Computed values

Compound	Symmetry	Case	Functional	Remark	Surface energy per unit area [J m-2]
Sc2ZrAl6	P6/mmm	(10-10) surface, 13.3 Å thick	SG4	doubtful: it includes the strain energy of another functional's geometry	1.47